We ran PBE0-D3(BJ)//ωB97X-D3(BJ) on the gas-phase ion-pair dissociation e⁻ + MoF2 → MoF⁺ + F⁻ + e⁻ (remark: not checked against measurements) and found that its thermodynamic threshold (T = 0 K) is 9.94 eV.